First-principles data

ZnNiO2 in Pmmm by AM05 (remark: doubtful: it includes the strain energy of another functional's geometry) -> formation energy from the elements -0.96 eV/atom
Ba4Pd4Li3AuZn4 in R3m by PBEsol -> average volume per atom 23.5 Å³ per atom
Pt5Zn3 in Pbam by r2SCAN -> mass per unit volume 16.76 g/cm^3, mean nearest-neighbour distance 2.638 Å, cell length a 5.432 Å, b 10.78 Å, c 3.962 Å, average nearest-neighbor distance at the 12-coordinate Zn site 2.741 Å
triclinic C6H16Ga2Cl4N2 in P-1, on the lattice of C6H16Al2Cl4N2 by HSE06+D3 -> computed energy gap 6.23 eV
tetragonal Ce2CuO4 in I4/mmm by SevenNet-l3i5 (machine-learned potential) -> bulk modulus K 126 GPa
tetragonal Sr3Ga2Cu2O5Se2 in I4/mmm by SevenNet-l3i5 (machine-learned potential) -> average volume per atom 15.5 Å³ per atom
NbWGaC in Pm by r2SCAN -> density of electronic states g(E) within roughly 0.2 eV on either side of the Fermi level 0.439 states/eV per atom
Li6TaBiO8 in Fmm2 by SCAN+rVV10 -> computed direct band gap 2.717 eV